First-principles data

At the HISS level, C22H14N2 [P21/c, no. 14] (under 4.5 GPa pressure) shows a calculated smallest direct gap of 2.768 eV.

At the DFT (PBEsol) level, RuGaCl6 [R-3] (-1.5% biaxial strain in the (0001) plane) shows a volume of 19.8 Å³ per atom.

According to DFT (r2SCAN), Ni3Pt3Fe [R3m, no. 160] (remark: doubtful: it includes the strain energy of another functional's geometry) has an energy of formation of -0.05 eV per atom.

At the DFT (PBEsol) level, Cu2Gd [Imma, no. 74] (-1.5% (001) biaxial strain) shows a density of states within about 0.2 eV of the Fermi level of 0.709 states/eV per atom, a spin polarisation near the Fermi level of -15.82 %, a largest spin moment on one atom of 7.024 μB, an energy relative to the unstrained cell of 2.576 meV/atom and a mean in-plane stress, positive in tension of -1.487 GPa.